Computed values

PBEsol predicts that the band of the bend of GeH bonded to three Ge (2 modes per cell) beside the reacting site before the step GeH4(g) → GeH3* + H* (at two bonded surface atoms (bare Ge and bare Ge)) on otherwise H-covered Ge(110) (1.4 nm² cell) has an intensity-weighted ⟨ν̃_harm⟩ of 546 1/cm.
HSE06 predicts that a Mn-on-Si substitution in zinc-blende SiGe (F-43m) (an ordered alloy, charge 0, spin 3/2, about C3v symmetry, nucleus: Ge with 4 Si at 2.40 to 2.41 Å, 6.05 Å from the atom with the most spin, mean of 6 alike) (remark: may be spin-contaminated; sensitive to the k-mesh; the isotropic part lacks core polarization) has an isotropic hyperfine coupling A_iso of the ⁷³Ge nucleus of 0.71 MHz and a ⁷³Ge axial hyperfine parameter b (defined by A∥ = a + 2b) of 0.54 MHz.
PBEsol on r²SCAN+rVV10 geometries gives a short-circuited Mo(110)/ZrO2(001)/Mo(110) capacitor with a polar Pca2_1 film (8 cation planes thick, bcc Mo strained to fit the film, abrupt single-domain model, polarization counted from cubic fluorite) (remark: not checked against measurements) an electric field across the film thickness (negative when opposing the polarisation) of -0.1 MV/cm.
r²SCAN+rVV10 gives one In adatom on freestanding perfect 1H-WSe2 monolayer with the in-plane lattice expanded by 6% biaxially (where it lands) an atoms-in-molecules (AIM) charge on In of 0.67 e and a shortest In–Se distance d_min of 2.98 Å.
RPBE//r²SCAN+rVV10 gives the reaction OH* + AcOH → OAc* + H2O (surface group's replacement) on hydroxylated anatase TiO2(001), with 4.7 terminal OH per nm² (1.28 nm² cell) (remark: not checked against measurements; a higher saddle may lie on the way; the saddle covers only a later part of the step) an E_a from the adsorbed state of 0.71 eV, a saddle-point energy relative to the separated reactants of 0.41 eV and a ΔE‡_overall, largest rise from any state to a subsequent one, desorption step included of 0.84 eV.
HSE06 predicts that a defect pair of Mg on a lattice site and Be on a lattice site in cubic C (Fd-3m) (charge -1, spin 1/2, about Cs symmetry, nucleus: C with 4 C at 1.50 to 1.55 Å, 1.5 Å from the atom with the most spin, mean of 2 alike) has an isotropic ¹³C hyperfine coupling constant of -13.0 MHz, a b(¹³C) (where A∥ = a + 2b) of 2.12 MHz, a spin density integrated over the atom's Voronoi cell of 0.005 electrons, a spin-up minus spin-down s occupation in the atom's PAW sphere of -0.002 electrons and a PAW-sphere p spin population of the atom of -0.004 electrons.
PBEsol predicts that the band of the Si-O stretch of OH bonded to Si (the higher in wavenumber of 2 such; one mode per cell) at the reacting site before the step O-H* + HfCl4 → O-HfCl3* + HCl on 4H-SiC(0001), with one OH on each top Si atom (1.0 nm² cell) (remark: an idealized termination) has an avg. bond length (stretching bonds) of 1.665 Å.
HSE06 predicts that an O vacancy with added H near the interface of HfO2 on Si(001) (1.1 Å into the amorphous HfO2 from interface 1, the upper (001) face of Si against HfO2) (remark: one site in one model; includes a wider rearrangement of the stack; its depth differs with its charge; not checked against measurements) has a binding energy relative to an isolated H atom with the Fermi level at the Si conduction band minimum (positive = bound) of 2.08 eV.
r2SCAN predicts that C_O near the a-SiO2/a-InGaZnO4 interface (1.2 Å into the amorphous SiO2 from interface 1) (remark: one site in one model; a metastable level in HSE06; the same calculation in HSE06 missed its lab check) has a thermodynamic transition level ε(+1/0) relative to the valence band maximum of amorphous InGaZnO4 of 1.02 eV.
r²SCAN+rVV10 on r²SCAN geometries predicts that the recoil ejection of Cu from the surface of H-modified Cu(111) (9.1 H nm⁻² added to the bare surface) (kick along the outward normal to the Cu atom, which has 9 Cu-Cu and 2 Cu-H bonds to the surface and lies 0.93 Å below the highest atom, 0.66 nm² cell at 0 K) (remark: the same calculation in r2SCAN missed its lab check on differences between elements' cohesive energies) has a rigid dissociation energy for loss of neutral Cu (no atoms relaxed) of 5.25 eV.
PBEsol on HSE06 geometries gives a defect pair of a C-on-O substitution and a C-on-O substitution in beta-Ga2O3 (charge +1, spin 1/2, on the O site with 3 Ga at a mean 1.91 Å and the O site with 3 Ga at a mean 1.91 Å, about Ci symmetry, nucleus: O with 4 Ga at 1.87 to 2.05 Å, 2.8 Å from the atom with the most spin, mean of 2 alike) a Fermi contact hyperfine coupling a_iso of ¹⁷O of 0.80 MHz, a ¹⁷O anisotropic HFCC A_aniso (A∥ = A_iso + 2A_aniso) of -5.79 MHz, a ¹⁷O nuclear quadrupole coupling e²Qq/h of -1.73 MHz and a spin density integrated over the atom's Voronoi cell of 0.035 electrons.
RPBE on rescaled r²SCAN geometries predicts that F at a vacancy trap on the C sublattice of cubic HfC (Fm-3m) (F next to 6 Hf, including the vacancy's formation, F taken from F2 gas, removed C referred to the pure element) (remark: not checked against measurements) has a solution energy E_sol excluding zero-point energy of -2.72 eV and a solution energy E_sol with r²SCAN ZPE of -2.71 eV.
rev-vdW-DF2 gives the reaction NH3* + F* → NH2* + HF* on Ru(0001) precovered with 13.8 O per nm² (1.02 nm² cell) (remark: the layer rearranges into a higher form than its reference, and a lower one may exist) a N–H distance in the transition state, breaking bond of 1.30 Å, a TS H···F distance (bond formation) of 1.12 Å, a magnitude of the imaginary vibrational wavenumber at the saddle point, slab kept rigid of 258 1/cm, a net charge on the adsorbate at the saddle point (Bader partitioning) of -0.34 e and a ΔE_ZPE‡ for the forward reaction of -0.14 eV.
r2SCAN predicts that O-site Cl in amorphous In-Zn mixed oxide ([In]:[Zn] = 5:1) (at an O site originally bonded to Zn at 1.90 Å, In at 2.09 Å, In at 2.22 Å) (remark: a learned potential made the glass; not checked against measurements; one site in one model) has a Fermi level, counted upwards from the conduction band minimum, at which the ion takes two electrons and parts into a neutral O vacancy and a distant ion (charge +1) of 2.05 eV.
r²SCAN+rVV10 on rev-vdW-DF2 geometries predicts that an ordered monolayer of the amine C18H39N (R-NH2 → RNH2*, R = octadecyl) on pristine (111) facet of Ir (5.24 molecules per nm², 1 per cell) (remark: not checked against measurements) has a bare-substrate work function of 5.64 eV.
G0W0@ωB97X-D3(BJ)//ωB97X-D3(BJ) predicts that gaseous WHEt5 (name: pentaethylhydridotungsten) (remark: not checked against measurements) has a binding energy of occupied level 1, counted from the highest, with levels of like energy grouped of 8.6 eV, a binding energy of occupied level 2, counted from the highest, with levels of like energy grouped of 8.9 eV, a binding energy of occupied level 3, counted from the highest, with levels of like energy grouped of 9.2 eV, a binding energy of occupied level 4, counted from the highest, with levels of like energy grouped of 9.7 eV, a binding energy of occupied level 5, counted from the highest, with levels of like energy grouped of 10.8 eV and a binding energy of occupied level 6, counted from the highest, with levels of like energy grouped of 11.7 eV.
HSE06 ΔSCF on r²SCAN+rVV10 geometries predicts that an In atom (bonded to 6 O, and to O of the surface) of intact adsorbed In(acac)3 on surface-hydroxylated (0001) α-Al2O3 (areal density of bridging OH = 15.3 nm⁻²) (coverage 0.73 per nm²) (remark: its lab check passed, but had no case like this; its calibration, in a metal, may not carry over) has a BE(In 3d5/2) relative to E_vac of the surface prior to adsorption (single-line experimental calibration) of 449.59 eV.
rev-vdW-DF2//r²SCAN+rVV10 gives the etch step (*O)3Si(OCH3) + HF(g) + NH3(g) → (*O)3SiF + CH3OH(g) + NH3(g) (HF replacing OCH3, with NH3 as the proton's relay) on (101) α-cristobalite SiO2 bearing 4.9 OCH3 groups per nm² (1.63 nm² cell) (remark: not checked against measurements) a co-adsorption energy of the two reactant molecules (negative if bound) of -1.06 eV, a ΣE(isolated products) − ΣE(isolated reactants) of -0.23 eV, a reaction energy before product desorption (relative to isolated reactants) of -1.01 eV and an energy cost of releasing both volatile products from the surface into the gas phase of 0.78 eV.
optB86b-vdW on r²SCAN geometries gives vacancy-mediated Sc diffusion in cubic AlMo3 (Pm-3n) (on Mo's site, paired with a vacancy of Mo) (remark: not checked against measurements; an upper bound; activation energies built on it missed their lab check) a migration energy along [010] of 3.77 eV, an E_m (3D), upper bound of 3.90 eV and an E_saddle,max (solute hops) − E_min (solute–vacancy pair) of 2.68 eV.
HSE06 ΔSCF on r²SCAN geometries predicts that a Ga atom (neighbours O at 1.83, 1.90, 1.94, 1.99 and 2.05 Å; nearest metal Ga at 2.89 Å; 2.41 Å from the defect) at interstitial H (charge +1; as a hydroxyl; nearest metals Ga at 2.4 Å, Ga at 2.4 Å, Ga at 2.8 Å, Zn at 3.0 Å and Ga at 3.1 Å) in amorphous In-Ga-Zn-O (In:Ga:Zn = 1:4:1) (remark: not checked against measurements; a learned potential made the glass; without the cell's charged background, about 0.2 eV higher per unit of positive charge) has a Ga 2p core-level shift (CLS) from the mean Ga binding energy in the pristine film of 0.20 eV.
r²SCAN ΔSCF gives an O atom (bonded to 4 Al at 1.78 to 2.16 Å; 5.2 Å into the amorphous Al2O3 from the electrode's outer plane) in a stack of a-Al2O3 between two TaN(001) contacts (remark: atoms' shifts narrowly missed their lab check; one small model of the interface; the stack has a lower, rebuilt form; the oxide's binding energies are probably too high) an O 1s core-electron binding energy (CEBE) from the Fermi level, with one-line calibration to experiment of 533.27 eV.
HSE06-D3(BJ) on r²SCAN+rVV10 geometries gives one Se atom on free-standing monolayer h-BN, four-atom hole around one B (that B and its three neighbours removed) (at the transition state for passing through) (remark: bonds of the sheet break open) a calculated electronic bandgap at the Gamma point (periodic sheet, 68 atoms) of 4.12 eV.
r2SCAN predicts that Ag diffusion along the coincidence interface of Cu(111) with N-terminated WC-type TaN(0001) (matched at 4:3 surface cells, rotated by 30°, TaN strained by -0.6% and -0.6%) (remark: this method missed its lab check; an idealized interface) has a Q ∥ [-101] (incl. any defect formation) of 1.17 eV, a Q ∥ [1-21] (incl. any defect formation) of 1.17 eV, an activation energy difference relative to bulk diffusion, along the easiest direction of -0.63 eV and an effective boundary activation energy with segregation, Q_gb + E_seg, minus the bulk activation energy (lowest-Q direction) of -0.67 eV.
HSE06 on r²SCAN+rVV10 geometries gives O-deficient, Y-doped monoclinic Hf0.5Zr0.5O2 (P21/c), 12.5% of cation sites holding Y and 3.12% of O sites empty for charge neutrality (clamped to the polar phase's (001) plane at 0% biaxial strain, in its own lowest orientation, one quasi-random Hf14Zr14Y4O62 cell) (remark: not checked against measurements) an energy relative to the polar o-phase (Pca2_1) film of -29.2 meV per formula unit.